amorphous SiO2 with 4.1 OH per nm², reaction [C2H3O2]* + HfI4 → I* + [C2H3O2]HfI3 at a full inhibitor layer of acetic acid (bound by AcOH + OH* → C2H3O2* + H2O; 3.4 per nm²), less one molecule per cell,, 1.45 nm² cell, gas at 10 Pa by transition-state theory on HSE06-D3(BJ)//r2SCAN+rVV10 (remark: not checked against measurements; one patch of a glass that a learned potential made; the slab has a lower form; with estimated vibrations) -> log10 of the net rate per site in s⁻¹, ignoring competing reactions (150 °C) -7.9, log10 of the net rate per site in s⁻¹, ignoring competing reactions (250 °C) -3.9, log10 of the net rate per site in s⁻¹, ignoring competing reactions (350 °C) -2.3
bare Ru(0001) surface, reaction CHO2* + H2O → HCOOH + OH* at a full inhibitor layer of HCOOH (bound by HCOOH → CHO2* + ½ H2; 7.6 per nm²), 1.57 nm² cell, gas at 10 Pa by transition-state theory on r2SCAN+rVV10 (remark: this method missed its lab check on layers' densities and losses; other bonds change too) -> log10 of the net rate per site in s⁻¹, ignoring competing reactions (150 °C) -9.7, log10 of the net rate per site in s⁻¹, ignoring competing reactions (250 °C) -7.8, log10 of the net rate per site in s⁻¹, ignoring competing reactions (350 °C) -6.5, log10 of the net rate per site in s⁻¹, ignoring competing reactions (450 °C) -5.5
OH-terminated amorphous Al₂O₃ (7.2 OH nm⁻²), reaction [C5H7O2]* + Mo(CO)6 → [C5H7O2]Mo(CO)5* + CO at a full inhibitor layer of acetylacetone (enol) (bound by Hacac + OH* → C5H7O2* + H2O; 3.6 per nm²), less one molecule per cell,, 1.11 nm² cell, gas at 10 Pa by transition-state theory on HSE06-D3(BJ)//r2SCAN+rVV10 (remark: not checked against measurements; one patch of a glass that a learned potential made; the slab has a lower form; with estimated vibrations) -> log10 of the net rate per site in s⁻¹, ignoring competing reactions (150 °C) -9.0, log10 of the net rate per site in s⁻¹, ignoring competing reactions (250 °C) -7.1, log10 of the net rate per site in s⁻¹, ignoring competing reactions (350 °C) -5.8
amorphous Si₃N₄ with 4.3×10¹⁴ cm⁻² NH₂ and 4.3×10¹⁴ cm⁻² NH, reaction BuCCH → C6H9* + H* (by C-H scission, opening one of the surface's Si-N bonds; BuCCH = 1-hexyne), 1.16 nm² cell, gas at 10 Pa by transition-state theory on optB88-vdW//r2SCAN+rVV10 (remark: r2SCAN+rVV10 missed its lab check on sticking probabilities; its edge-sharing tetrahedra may be unusually reactive; one patch of a glass that a learned potential made; the product can fall back, so it assumes a further step that takes 1 s; the slab has a lower form) -> log10 of the net rate per site in s⁻¹, ignoring competing reactions (150 °C) -10.9, log10 of the net rate per site in s⁻¹, ignoring competing reactions (250 °C) -9.2, log10 of the net rate per site in s⁻¹, ignoring competing reactions (350 °C) -9.4, log10 of the net rate per site in s⁻¹, ignoring competing reactions (450 °C) -9.9
HfO₂ (amorphous, 6.7 surface F per nm²), reaction MoF6 → MoF5* + F* (with one of the surface's O pulled off it and onto the Mo in the product's settled form), 1.19 nm² cell, gas at 10 Pa by transition-state theory on rev-vdW-DF2//r2SCAN+rVV10 (remark: this method missed its lab check on sticking probabilities; includes a rearrangement of the surface; one patch of a glass that a learned potential made; the product can fall back, so it assumes a further step that takes 1 s; the slab has a lower form) -> log10 of the net rate per site in s⁻¹, ignoring competing reactions (150 °C) 4.2, log10 of the net rate per site in s⁻¹, ignoring competing reactions (250 °C) 4.0, log10 of the net rate per site in s⁻¹, ignoring competing reactions (350 °C) 1.7, log10 of the net rate per site in s⁻¹, ignoring competing reactions (450 °C) -0.2